Simulation summary

| formula | space group | system | method | remark | N(E) within ~0.4 eV of EF [states/eV per atom] |
|---|---|---|---|---|---|
| L12 TiAl3 | Pm-3m | - | DFT (LDA) | - | 0.563 |
| Al2Mg6Ba | P4/mmm, No. 123 | Cd_Mg center (12-fold site), 1 out of 48 | r2SCAN+SOC | - | 0.402 |
| TiTa2C3 | P-3m1, No. 164 | v_C (q = 0) center (site 3 of 4), 48-atom supercell | r2SCAN+SOC | - | 0.299 |
| Al2WTi3 | P4/mmm, No. 123 | Re_W center, 1 out of 4 | hybrid DFT (HSE06) | - | 0.428 |
| SrAg2Si2 | I4/mmm | Cu substituting for Ag, 25% Cu | DFT (r2SCAN) | - | 0.308 |
| ZnAl3Au2Sc3 | Cm, No. 8 | - | hybrid DFT (HSE06) | - | 0.403 |
| Zr2Si | I4/mcm, No. 140 | - | BEEF-vdW | - | 0.624 |
| Co3Mo4 | P6/mmm, No. 191 | vanadium at the Mo position (14-fold site), doped with 6.25% vanadium | hybrid DFT (HSE06) | - | 0.643 |
| Zn2NiSc3 | C2/m, No. 12 | - | optB88-vdW | - | 0.764 |
| PdIrCa6Sr2 | Fm-3m, No. 225 | Pd_i (q = 0) center, 30-atom supercell | DFT-PBEsol | - | 0.682 |
| Hf3ScN4 | Pm-3m, No. 221 | v_Hf (q = 0) center, 32-atom supercell | DFT-PBEsol | - | 0.227 |
| Nb8Mn | I4/mmm | neutral N interstitial, 27-atom cell | DFT (r2SCAN) | doubtful | 0.915 |
| CuPd3O6 | R3, No. 146 | H_i (q = 0) center, 40-atom supercell | BEEF-vdW | - | 0.547 |
| TaTiV2Si2 | P4mm | - | LAK | - | 0.435 |
| Mo2Ta2S7Te | P3m1, No. 156 | - | vdW-DF2 | - | 0.417 |
| Cu3Ca2Ge | P63/mmc, No. 194 | - | HSEsol | - | 0.337 |